Computed values

[DFT (PBEsol)] Ni₅Pt₂Fe₂Mn (P4mm, #99), -2.4% strain applied along the [001] axis: lattice constant a = 2.644 Å, lattice constant c = 16.92 Å, ρ = 11.94 g/cm3, average distance from each atom to its closest neighbor = 2.487 Å, minimum first-shell distance around Fe = 2.442 Å, first-shell Fe bond distance (max.) = 2.644 Å